DFT results

PBEsol on HSE06 geometries predicts that Ta at the Ga position in zinc-blende gallium arsenide (F$\bar{4}$3m, no. 216) (charge +1, spin 1/2, about D2d symmetry, nucleus: As with 4 Ga at 2.44 to 2.46 Å, 6.2 Å from the atom with the most spin, mean of 8 alike) (remark: the isotropic part lacks core polarization; in a test radical the isotropic part was over 25% off the all-electron value) has an isotropic part of the ⁷⁵As hyperfine interaction of 8.39 MHz and a b(⁷⁵As) (anisotropic hf term, A∥ = a + 2b) of 0.96 MHz.